We ran ωB97M-V without VV10//ωB97X-D3(BJ) on gaseous HfHF2 (name: difluorohydridohafnium) (remark: not checked against measurements) and found that its mean static electronic polarizability is 7.40 Å³.

We ran ωB97M-V without VV10//ωB97X-D3(BJ) on gaseous Cr(OH) (name: hydroxochromium) (remark: not checked against measurements) and found that its mean static electronic polarizability is 8.81 Å³.

We ran ωB97M-V without VV10//ωB97X-D3(BJ) on gaseous Sn(NEtMe)4 (name: tetrakis(ethylmethylamido)tin) (remark: not checked against measurements) and found that its mean static electronic polarizability is 32.8 Å³.

When gaseous Mo(acac) (name: (acetylacetonato)molybdenum) is calculated with ωB97M-V without VV10//ωB97X-D3(BJ) (remark: not checked against measurements; a ground state's spin is unsure), the mean static electronic polarizability is 24.1 Å³.

We ran ωB97M-V without VV10//ωB97X-D3(BJ) on gaseous SiBr(OMe)2 (name: bromodimethoxosilicon) (remark: not checked against measurements) and found that its mean static electronic polarizability is 12.5 Å³.

We ran ωB97M-V without VV10//ωB97X-D3(BJ) on gaseous LaOF (name: fluorooxolanthanum) (remark: not checked against measurements) and found that its mean static electronic polarizability is 5.93 Å³.

When gaseous GaH(NMe2)2 (name: bis(dimethylamido)hydridogallium) is calculated with ωB97M-V without VV10//ωB97X-D3(BJ) (remark: not checked against measurements), the mean static electronic polarizability is 15.1 Å³.

We ran ωB97M-V without VV10//ωB97X-D3(BJ) on gaseous TaF4(OiPr) (name: tetrafluoro(isopropoxo)tantalum) (remark: not checked against measurements) and found that its mean static electronic polarizability is 12.2 Å³.

When gaseous CF2Cl (name: chlorodifluoromethyl radical) is calculated with ωB97M-V without VV10//ωB97X-D3(BJ) (remark: not checked against measurements), the mean static electronic polarizability is 4.59 Å³.

When gaseous Ge(CH2tBu)Cl3 (name: trichloro(neopentyl)germane) is calculated with ωB97M-V without VV10//ωB97X-D3(BJ) (remark: not checked against measurements), the mean static electronic polarizability is 19.7 Å³.

When gaseous CFClI2 (name: chlorofluorodiiodomethane) is calculated with ωB97M-V without VV10//ωB97X-D3(BJ) (remark: not checked against measurements), the mean static electronic polarizability is 14.4 Å³.

When gaseous GeH2(vinyl) (name: dihydrido(vinyl)germanium) is calculated with ωB97M-V without VV10//ωB97X-D3(BJ) (remark: not checked against measurements), the mean static electronic polarizability is 9.35 Å³.

When gaseous Ti(NHMe)(OMe)3 (name: trimethoxo(methylamido)titanium) is calculated with ωB97M-V without VV10//ωB97X-D3(BJ) (remark: not checked against measurements), the mean static electronic polarizability is 17.2 Å³.

We ran ωB97M-V without VV10//ωB97X-D3(BJ) on gaseous Ni(MeCp)(OH) (name: hydroxo(methylcyclopentadienyl)nickel) (remark: not checked against measurements) and found that its mean static electronic polarizability is 14.0 Å³.

When gaseous InCl3 (name: indium trichloride) is calculated with ωB97M-V without VV10//ωB97X-D3(BJ) (remark: not checked against measurements), the mean static electronic polarizability is 11.4 Å³.

We ran ωB97M-V without VV10//ωB97X-D3(BJ) on gaseous TeH(vinyl) (name: hydrido(vinyl)tellurium) (remark: not checked against measurements) and found that its mean static electronic polarizability is 10.2 Å³.

When gaseous GeH2(iPr) (name: dihydrido(isopropyl)germanium) is calculated with ωB97M-V without VV10//ωB97X-D3(BJ) (remark: not checked against measurements), the mean static electronic polarizability is 11.2 Å³.

We ran ωB97M-V without VV10//ωB97X-D3(BJ) on gaseous SnH2Br2 (name: dibromodihydridotin) (remark: not checked against measurements) and found that its mean static electronic polarizability is 12.4 Å³.

We ran ωB97M-V without VV10//ωB97X-D3(BJ) on gaseous PdMe (name: methylpalladium) (remark: not checked against measurements) and found that its mean static electronic polarizability is 7.22 Å³.

When gaseous GeH2(OMe)2 (name: dimethoxygermane) is calculated with ωB97M-V without VV10//ωB97X-D3(BJ) (remark: not checked against measurements), the mean static electronic polarizability is 9.59 Å³.

When gaseous SiMe2(NMe2)2 (name: bis(dimethylamino)dimethylsilane) is calculated with ωB97M-V without VV10//ωB97X-D3(BJ) (remark: not checked against measurements), the mean static electronic polarizability is 17.6 Å³.

When gaseous HfCpMe (name: (cyclopentadienyl)(methyl)hafnium) is calculated with ωB97M-V without VV10//ωB97X-D3(BJ) (remark: not checked against measurements; spin-contaminated), the mean static electronic polarizability is 18.7 Å³.

We ran ωB97M-V without VV10//ωB97X-D3(BJ) on gaseous GaH(NEtMe) (name: (ethylmethylamido)hydridogallium) (remark: not checked against measurements) and found that its mean static electronic polarizability is 12.5 Å³.

We ran ωB97M-V without VV10//ωB97X-D3(BJ) on gaseous Ir(PF3)2 (name: bis(trifluorophosphine)iridium) (remark: not checked against measurements) and found that its mean static electronic polarizability is 13.2 Å³.